Q: What does LDA give for tetragonal P42/nmc Hf$_{0.5}$Zr$_{0.5}$O$_2$ (epitaxially strained to the (011) plane of the polar phase at +1% biaxial strain, in its own lowest-energy orientation, single Hf$_{16}$Zr$_{16}$O$_{64}$ SQS) (remark: not checked against measurements)?
A: The average ion-clamped dielectric constant ε$_∞$ is 5.35.